Calculated properties

substrate-free (0001) slab of 6 cation planes cut from hexagonal La2O3 (space group P-3m1), indexed on a 3.9 × 3.9 × 6.1 Å cell, 2×2 cell, bare, doped with 1 Al for La per 53 Å² cell, dopants in the middle layers by r2SCAN on r2SCAN+rVV10 geometries (remark: not checked against measurements) => solution energy (taking up corundum and giving off hexagonal La2O3) 1.309 eV per Al, unsigned change in vacuum-level step relative to the undoped film 0.55 eV